First-principles data

formula; symmetry; theory; remark; result
Ga2InPd2Sr; P-3m1; r²SCAN; -; "electric field gradient (EFG) V_zz at strontium nuclei -1.63 ×10²¹ V/m²; asymmetry parameter η of the Sr EFG tensor 0.00; Sr quadrupolar coupling constant C_Q (absolute value) 12.0 MHz; highest zero-field quadrupole resonance frequency of the Sr nuclei 2.00 MHz; electric field gradient (EFG) V_zz at palladium nuclei 0.88 ×10²¹ V/m²; asymmetry parameter η of the Pd EFG tensor 0.00"
InAsSe3; Cmc21; r²SCAN+rVV10; -; "In 5s electron count per atom (filled states) 1.0; centroid of the occupied In 5s PDOS (E_VBM = 0) -5.97 eV; In 5p electron count per atom (filled states) 1.6; As 4s electron count per atom (filled states) 1.9; centroid of the occupied As 4s PDOS (E_VBM = 0) -10.13 eV; As 4p electron count per atom (filled states) 2.7"
MgRh6Ti5; Immm; r²SCAN; -; "real permittivity ε′ at 633 nm 6.6; imaginary part of the dielectric function at 633 nm 15"
BaTiTeO6; P312; r²SCAN; -; splitting of the top two valence bands 0.18 eV
AuCaGa2Ir; P4/nmm; r²SCAN; metallic, and in good metals electrons carry most of the heat; "B/G 6.25; longitudinal sound velocity v_L 3.63 km s⁻¹; transverse sound velocity 1.32 km s⁻¹; average acoustic velocity 1.50 km s⁻¹; Debye characteristic temperature 166 K; minimal lattice thermal conductivity (k_min) 0.48 W m-1 K-1"
GaIn2Y; P4/mmm; r²SCAN; metallic, and in good metals electrons carry most of the heat; "B/G 2.09; longitudinal sound velocity v_L 3.86 km s⁻¹; transverse sound velocity 2.09 km s⁻¹; average acoustic velocity 2.33 km s⁻¹; Debye characteristic temperature 244 K; minimal lattice thermal conductivity (k_min) 0.56 W m-1 K-1"
Mg2Pd3Cu2; C2/m; r²SCAN; -; "imaginary part of the interband dielectric function at 0.5 eV 63; imaginary part of the interband dielectric function at 0.75 eV 25; imaginary part of the interband dielectric function at 1 eV 12; imaginary part of the interband dielectric function at 1.25 eV 10; imaginary part of the interband dielectric function at 1.5 eV 11; imaginary part of the interband dielectric function at 2 eV 12"
Co2In3Y3; Amm2; r²SCAN; -; "In 5p electron count per atom (filled states) 2.3; occupied In 5p band center relative to the Fermi level -2.25 eV"
F3FrNa2; I4/mmm; r²SCAN; -; "electron density-of-states effective mass 0.43 mₑ; effective density of states in the conduction band at 300 K 7e+18 cm⁻³; energy separation between the two lowest conduction bands 1.86 eV; effective mass of holes 2.0 mₑ; valence-band density-of-states effective mass 10 mₑ; effective DOS N_v (T = 300 K) 7.9e+20 cm⁻³"
BaIn2Al; Cmcm; r²SCAN; -; "imaginary part of the interband dielectric function at 0.5 eV 35; imaginary part of the interband dielectric function at 0.75 eV 35; imaginary part of the interband dielectric function at 1 eV 34; imaginary part of the interband dielectric function at 1.25 eV 26; imaginary part of the interband dielectric function at 1.5 eV 25; imaginary part of the interband dielectric function at 2 eV 28"
Au2La6NO; P2_1/c; r²SCAN+rVV10; metallic, and in good metals electrons carry most of the heat; "B/G 2.77; longitudinal sound velocity v_L 3.65 km s⁻¹; transverse sound velocity 1.80 km s⁻¹; average acoustic velocity 2.02 km s⁻¹; Debye characteristic temperature 205 K; minimal lattice thermal conductivity (k_min) 0.47 W m-1 K-1"
C16H17CuNO4S; P-1; r²SCAN+rVV10; -; "electric field gradient (EFG) V_zz at nitrogen nuclei -7.79 ×10²¹ V/m²; asymmetry parameter η of the N EFG tensor 0.15; N quadrupolar coupling constant C_Q (absolute value) 3.85 MHz; highest zero-field quadrupole resonance frequency of the N nuclei 3.03 MHz; electric field gradient (EFG) V_zz at copper nuclei -16.8 ×10²¹ V/m²; asymmetry parameter η of the Cu EFG tensor 0.01"